Calculated properties

formula & symmetry & method & E$_{vac}$ − E$_{F}$ [eV] \\
\hline
Nb$_{2}$V$_{4}$InSn(103) surface & P4/mmm & DFT-PBEsol & 3.99 \\